| Compound | Space group | System | Method | Remark | Result |
|---|---|---|---|---|---|
| ZnZr2Si | Amm2 | neutral zirconium vacancy (VZr) (next to 4 Si and 3 Zn), 28 atoms/cell | r2SCAN+rVV10 | - | electronic DOS in a window of about ±0.4 eV centered on the Fermi energy 0.652 states/eV per atom |
| ZnCe2BaS5 | I4/mcm | - | HSE06 | - | calculated occupied-unoccupied gap 1.615 eV; largest atomic spin magnetic moment 0.963 μ_B |
| MoAs2(010) | C2/m | film 6.6 angstroms in thickness | r2SCAN | - | γ_surf 1.48 J/m2 |
| TaCs2ClBr5 | I4mm | tantalum-site bismuth (BiTa), 1/4 substitution | LDA | - | electronic DOS in a window of about ±0.4 eV centered on the Fermi energy 0.603 states/eV per atom |
| Ga3As2Sb | P31m | arsenic-site tellurium (TeAs) (site 2 of 2), 1/12 substitution | HSE06 | doubtful | ΔE_sub 0.97 eV |
| InCu4Ca | F-43m | neutral copper vacancy (VCu), 24-atom simulation cell, with respect to the elemental phases | PBEsol | - | ΔE_f 1.11 eV |
| ZnCuCsSe2 | Cmme | - | PBEsol | - | bulk modulus B 23 GPa |
| TeO3 | R-3c | Ru substituting for Te, 1 in 8 | Hartree-Fock | - | net spin magnetic moment per cell 2 μ_B; largest atomic spin magnetic moment 2.039 μ_B |
| ZnCu2SiSe2Te2 | Fmm2 | neutral antisite tellurium on the silicon sublattice (TeSi), 32-atom simulation cell, with respect to the elemental phases | r2SCAN | doubtful: it includes the strain energy of another functional's geometry | ΔE_f 2.11 eV |
| BeGeSb2 | I-42d | (110) surface, 4.1 Å film | HSE06 | - | calculated band gap 1.01 eV |
| B2PAs(110) | I-42d | film 8.2 angstroms in thickness | TASK | - | CBM depth below vacuum 4.51 eV |
| NiAu3 | C2/m | Mn substituting for Ni, 1 in 8 | r2SCAN | - | electronic DOS in a window of about ±0.4 eV centered on the Fermi energy 0.565 states/eV per atom; spin polarisation near the Fermi level -9.01 %; net spin magnetic moment per cell 5.144 μ_B; largest atomic spin magnetic moment 4.257 μ_B |
| Y2BiO2 | I4/mmm | S substituting for O, 1 in 10 | PBEsol | - | ΔE_sub 4.86 eV |
| ordered Cs1.5Rb0.5NaAs(11-20) | P3m1 | film 10.8 angstroms in thickness | HSE06 | - | valence band maximum below the vacuum level 2.55 eV |
| IrBaGeO6 | P312 | - | LDA | not the ground state | calculated band gap 0.00 eV |
| Ba5Mg | C2/m | (100) surface, 6.8 Å film | HSE06 | - | E_vac − E_F 2.41 eV |